## RuCuAl intermetallic in #107
PBEsol results
remark: without LO-TO splitting
highest-frequency Γ mode without LO–TO splitting: 305 cm^-1